DFT results

| Formula | System | Functional | Remark | Result |
|---|---|---|---|---|
| the gas-phase protolysis NiCl2 + N2H4 → Ni(NH2NH)Cl + HCl | - | ωB97X-D3(BJ) | - | d(H–Cl) of the new bond in the second product 1.28 Å; Mayer bond index for the H-Cl bond formed in the second product 0.99 |
| reaction Ru(EtCp)2(g) + AlH3(N(CH3)3)(g) → RuAl(s) + 2 cyclo[C(CHCH3)CHCHCHCH](g) + N(CH3)3(g) + 5/2 H2(g) | - | r²SCAN+rVV10//rev-vdW-DF2 | this method missed its lab check, putting depositions too far uphill | electronic energy change of the reaction, ΔE 1.47 eV; reaction free energy ΔG(T = 200 °C, pi = 1 bar for each gas) -1.35 eV; reaction free energy ΔG(T = 300 °C, pi = 1 bar for each gas) -1.86 eV; reaction free energy ΔG(T = 400 °C, pi = 1 bar for each gas) -2.37 eV |
| gaseous Ru(allyl)(CO)⁻ | anion of: (allyl)(carbonyl)ruthenium | ωB97M-V//ωB97X-D3(BJ) | a ground state's spin is unsure | ground state multiplicity M 1 |
| OH-terminated amorphous TiO2 (4.1 OH nm⁻²) | reaction O-H* + Hf(NMe2)4 → O-Hf(NMe2)3* + HNMe2 (Hf(NMe2)4 = tetrakis(dimethylamido)hafnium), surface cell area 1.46 nm², p = 10 Pa | transition-state theory on optB88-vdW//r²SCAN+rVV10 | r2SCAN+rVV10 missed its lab check on sticking probabilities; one patch of a glass that a learned potential made | log10(net TOF / s⁻¹) at 150 °C, without competing reactions 4.1; log10(net TOF / s⁻¹) at 250 °C, without competing reactions 4.1; log10(net TOF / s⁻¹) at 350 °C, without competing reactions 4.0; log10(net TOF / s⁻¹) at 450 °C, without competing reactions 4.0 |
| titanium-doped Hf0.5Zr0.5O2 in the polar Pca2_1 phase, Ti on 6.25% of cation sites | Hf15Zr15Ti2O64 SQS (one configuration), (001) film, in-plane strain +3% biaxial, single domain, long axis labelled 1, polarization axis labelled 3 with its sense taken from the fluorite parent | PBEsol | not checked against measurements | C11 100 GPa; C22 318 GPa; C33 317 GPa; C23 95 GPa; C13 28 GPa; C12 7 GPa |
| clean Si(001)-2×1 | reaction SiF4(g) → SiF3* + F* (dissociative adsorption; the two halves go to the two atoms of one dimer) at whichever two nearby dimer atoms give the lowest path (bare Si and bare Si), 2.36 nm² cell | transition-state theory on rev-vdW-DF2//r²SCAN+rVV10 | r2SCAN+rVV10 missed its lab check on barriers | log10 of the gas-surface reaction rate in s⁻¹ per free site at a reactant gas pressure of 1 Torr and 400 °C 0.6; log10 of the gas-surface reaction rate in s⁻¹ per free site at a reactant gas pressure of 1 Torr and 600 °C 1.0; log10 of the gas-surface reaction rate in s⁻¹ per free site at a reactant gas pressure of 1 Torr and 800 °C 1.3; log10 of the gas-surface reaction rate in s⁻¹ per free site at a reactant gas pressure of 1 Torr and 1000 °C 1.6; log10 of the rate constant in s⁻¹ from the adsorbed state at 400 °C 8.6; log10 of the rate constant in s⁻¹ from the adsorbed state at 600 °C 9.2 |
| OH-terminated a-WO3 (4.1 OH/nm²) as a model for tungsten native oxide | reaction Ru(tmm)(CO)3 → Ru(tmm)(CO)2* + CO (Ru(tmm)(CO)3 = tricarbonyl(trimethylenemethane)ruthenium) at a full inhibitor layer of acetic acid (bound by AcOH + OH* → C2H3O2* + H2O; 3.4 per nm²), less one molecule per cell,, surface cell area 1.46 nm², p = 10 Pa | transition-state theory on HSE06-D3(BJ)//r²SCAN+rVV10 | not checked against measurements; from a constrained structure, not a true saddle; one patch of a glass that a learned potential made; the separated products may be too high; with estimated vibrations | log10(net TOF / s⁻¹) at 150 °C, without competing reactions -15.5; log10(net TOF / s⁻¹) at 250 °C, without competing reactions -12.7; log10(net TOF / s⁻¹) at 350 °C, without competing reactions -10.7 |
| F atom elimination from BrF3 upon gas-phase electron capture to leave the BrF2⁻ anion | - | ωB97M-V//ωB97X-D3(BJ) | not checked against measurements | thermochemical reaction threshold ΔE(0 K) -2.17 eV |